Computed values

compound, space group, method, result
La₃ThO₅N, P3̄m1, HSE, calculated direct band gap 4.01 eV; calculated electronic band gap E_g with SOC included 3.86 eV; density ρ 7.57 g/cm3; formation energy with respect to competing phases 57 meV per atom
Ba₆Sn₂NBr, P2₁/c, r²SCAN, B_0 28 GPa